First-principles data

We ran SCAN on AgAu2In (P4/mmm) and found that its density of states within about 0.4 eV of the Fermi level is 0.269 states/eV per atom. We ran r2SCAN on the yttrium indium gallium phosphide Y6In2GaP3 (C2/m) and found that its density of states within about 0.4 eV of the Fermi level is 0.439 states/eV per atom, its shear modulus (Hill average) is 37.63 GPa, its Young's modulus (Hill average) is 94.76 GPa, its highest zone-centre vibration of the computed cell is 308.6 cm⁻¹, its energy of mixing from Y2InP and Y2GaP in the R-3m structure is 11.17 meV/atom and its Poisson's ratio (Hill average) is 0.259. We ran BEEF-vdW on Ga3AlPBiAs2 (Pm) and found that its density of states within about 0.4 eV of the Fermi level is 0.045 states/eV per atom and its energy of mixing from Ga3AlPAs3 and Ga3AlPBi3 in the Pmm2 structure is 37.87 meV/atom. We ran vdW-DF-cx on the lutetium scandium boride Lu3ScB8 (P6/mmm) ((11-20) plane strained biaxially by +2%) and found that its density of states within about 0.4 eV of the Fermi level is 0.303 states/eV per atom. We ran HISS on SrRu2SiP (I4mm) and found that its density of states within about 0.4 eV of the Fermi level is 0.308 states/eV per atom. We ran LDA on the Sc-Mn-Pb compound Sc3MnPb2 (P-3m1) and found that its density of states within about 0.4 eV of the Fermi level is 1.074 states/eV per atom, its spin polarisation near the Fermi level is -34.33 % and its largest spin moment on one atom is 2.925 μB. We ran r2SCAN on the Fe-Mn compound FeMn4 (I4/m) (at p = 4 GPa) and found that its density of states within about 0.4 eV of the Fermi level is 0.849 states/eV per atom and its largest spin moment on one atom is 2.249 μB. We ran HSE06+D3(BJ) on the niobium sulfide Nb3S2 (I4/mmm) and found that its density of states within about 0.4 eV of the Fermi level is 0.397 states/eV per atom. When Ta4Se3S5 (Cm) is calculated with r²SCAN+D3(BJ), the density of states within about 0.4 eV of the Fermi level is 0.451 states/eV per atom, the shear modulus (Hill average) is 32.16 GPa, the Young's modulus (Hill average) is 78.11 GPa and the Poisson's ratio (Hill average) is 0.214. When the Mg-Nb-V-Pb compound Mg6NbV2Pb3 (C2/m) is calculated with optB86b-vdW, the density of states within about 0.4 eV of the Fermi level is 0.696 states/eV per atom, the spin polarisation near the Fermi level is 27.24 % and the largest spin moment on one atom is 2.255 μB. We ran r2SCAN on the gold silver indium antimonide Au2Ag8InSb (C2/m) (remark: doubtful) and found that its density of states within about 0.4 eV of the Fermi level is 0.242 states/eV per atom. When the gadolinium zirconium oxide Gd3ZrO (P-4m2) (-4.5% axial strain in the [001] direction) is calculated with r2SCAN (remark: doubtful: the cells may be in different spin or electronic states, so their differences needn't come from the stated change), the density of states within about 0.4 eV of the Fermi level is 0.869 states/eV per atom, the highest zone-centre vibration of the computed cell is 451.6 cm⁻¹, the largest spin moment on one atom is 7.159 μB, the energy relative to the unstrained cell is 19.68 meV/atom and the uniaxial stress, positive in tension is -3.039 GPa. We ran r²SCAN+rVV10+SOC on Hf4NbVC6 (C2/m) and found that its density of states within about 0.4 eV of the Fermi level is 0.286 states/eV per atom. We ran HISS on the Mg-Cd-Sc-Zr compound MgCdSc8Zr2 (I4/mmm) ((110) plane strained biaxially by +0.8%) and found that its density of states within about 0.4 eV of the Fermi level is 0.970 states/eV per atom, its energy relative to the unstrained cell is 1.403 meV/atom and its mean in-plane stress, positive in tension is 1.160 GPa. When BaZn (Cmcm) is calculated with PBEsol, the density of states within about 0.4 eV of the Fermi level is 0.914 states/eV per atom, the Drude plasma energy (mean over directions) is 2.743 eV, the resistivity times mean free path, ρλ (mean over directions) is 25.05 10⁻¹⁶ Ω m² and the energy relative to the CsCl type structure is -15.16 meV/atom. When Cd2Pb2PSb3 (C2) is calculated with LAK, the density of states within about 0.4 eV of the Fermi level is 0.116 states/eV per atom. When the indium scandium oxide InScO2 (C2/m) is calculated with LDA, the density of states within about 0.4 eV of the Fermi level is 0.303 states/eV per atom. We ran LDA on the Zr-Ti-Cd-In compound ZrTi2CdIn2 (I4/mmm) and found that its density of states within about 0.4 eV of the Fermi level is 0.938 states/eV per atom. When Hf3ZrGe4Sb4 (I4mm) (at p = 1 GPa) is calculated with HISS, the density of states within about 0.4 eV of the Fermi level is 0.259 states/eV per atom. When the V-Cu compound VCu3 (I4/mmm) is calculated with mBEEF, the density of states within about 0.4 eV of the Fermi level is 0.628 states/eV per atom. When ZnZr3O (Pm-3m) is calculated with HSE06, the density of states within about 0.4 eV of the Fermi level is 0.756 states/eV per atom and the highest zone-centre vibration of the computed cell is 506.0 cm⁻¹. When the Mg-Ru-In compound Mg2RuIn3 (R-3m) is calculated with LDA, the density of states within about 0.4 eV of the Fermi level is 0.435 states/eV per atom. We ran r2SCAN on the Hf-Zr-Pb compound HfZrPb4 (P-1) and found that its density of states within about 0.4 eV of the Fermi level is 0.398 states/eV per atom, its highest zone-centre vibration of the computed cell is 155.0 cm⁻¹ and its energy of mixing from ZrPb2 and HfPb2 in the Cmcm structure is 0.083 meV/atom. When HfSn2 (I4/mcm) is calculated with HSE06, the density of states within about 0.4 eV of the Fermi level is 0.409 states/eV per atom. We ran PBEsol on Mg3Cu6AlGa2 (C2/m) and found that its density of states within about 0.4 eV of the Fermi level is 0.255 states/eV per atom, its highest zone-centre vibration of the computed cell is 329.3 cm⁻¹ and its energy of mixing from MgCu2Ga and MgCu2Al in the P4/mmm structure is 4.706 meV/atom. When the Cd-Mg-Sn compound CdMgSn (P4/nmm) (using the CdMnSn cell parameters) is calculated with TASK, the density of states within about 0.4 eV of the Fermi level is 0.331 states/eV per atom. When the tantalum niobium aluminum boride TaNb2AlB8 (P6/mmm) is calculated with HSE06, the density of states within about 0.4 eV of the Fermi level is 0.209 states/eV per atom. When the scandium titanium indium nitride Sc5TiIn2N2 (I4/mmm) is calculated with r2SCAN, the density of states within about 0.4 eV of the Fermi level is 0.520 states/eV per atom and the energy of mixing from Ti3InN and Sc3InN in the Pm-3m structure is 20.55 meV/atom. We ran r2SCAN on Ti4SnS5Se5 (P3m1) and found that its density of states within about 0.4 eV of the Fermi level is 0.263 states/eV per atom. We ran r²SCAN+SOC on the Sc-Pd-Zn compound Sc2Pd2Zn (C2/m) and found that its density of states within about 0.4 eV of the Fermi level is 0.649 states/eV per atom. We ran HSEsol on the Co-Ni compound Co3Ni (Pm-3m) and found that its density of states within about 0.4 eV of the Fermi level is 0.427 states/eV per atom, its spin polarisation near the Fermi level is -51.20 % and its largest spin moment on one atom is 2.031 μB. We ran r2SCAN on the Mg-Au-Al compound Mg2Au2Al (C2/m) and found that its density of states within about 0.4 eV of the Fermi level is 0.274 states/eV per atom.